Compound; Symmetry; Case; Theory; Remark; Result
monoclinic HfO2; P2_1/c; rhodium at an interstitial site, net spin 1 μB at charge 0 and 0 μB at charge -1; HISS; one charge is never the lowest (negative U); "mass-weighted atomic displacement between the relaxed 0 and -1 charge states 8.85 amu^½ Å; maximum displacement of any atom between the q = 0 and q = -1 geometries 0.76 angstrom"
wurtzite GaN; P6_3mc; rhodium at an interstitial site, net spin 0 μB at charge +3 and 1 μB at charge +2; DFT-HSE06; -; "mass-weighted atomic displacement between the relaxed +3 and +2 charge states 2.18 amu^½ Å; maximum displacement of any atom between the q = +3 and q = +2 geometries 0.18 angstrom"